We ran DFT-PBE on ordered Ni₂In₁.₅Al₁.₅ (P2/m, no. 10) and found that its shortest distance from Ni to its first shell of neighbours is 2.407 Å and its longest distance from Ni to its first shell of neighbours is 2.818 Å.
We ran DFT (LDA) on Al₄Ni (C2/m, no. 12) and found that its shortest distance from Ni to its first shell of neighbours is 2.472 Å and its longest distance from Ni to its first shell of neighbours is 2.724 Å.
We ran DFT-PBEsol on CoNi2Cu (P2/m) and found that its shortest distance from Ni to its first shell of neighbours is 2.442 Å and its longest distance from Ni to its first shell of neighbours is 2.481 Å.
We ran DFT-PBEsol on Ni₂Co₅Fe₇ (P2/m, no. 10) and found that its shortest distance from Ni to its first shell of neighbours is 2.395 Å and its longest distance from Ni to its first shell of neighbours is 2.786 Å.
We ran DFT-PBEsol on Ni₃Pd₄Co₃ (Cm, no. 8) and found that its shortest distance from Ni to its first shell of neighbours is 2.385 Å and its longest distance from Ni to its first shell of neighbours is 2.695 Å.
We ran DFT (LDA) on NiFe₇ (C2/m, no. 12) and found that its shortest distance from Ni to its first shell of neighbours is 2.375 Å and its longest distance from Ni to its first shell of neighbours is 2.401 Å.
When Ni₃PdGe₄ (Pm, no. 6) is calculated with DFT-PBE, the shortest distance from Ni to its first shell of neighbours is 2.332 Å and the longest distance from Ni to its first shell of neighbours is 2.888 Å.
We ran DFT-PBEsol on Sn₂NiAg₅ (Pm, no. 6) and found that its shortest distance from Ni to its first shell of neighbours is 2.706 Å and its longest distance from Ni to its first shell of neighbours is 3.012 Å.
When Ni2Cl3Br (C2/m) is calculated with rev-vdW-DF2, the shortest distance from Ni to its first shell of neighbours is 2.386 Å and the longest distance from Ni to its first shell of neighbours is 2.510 Å.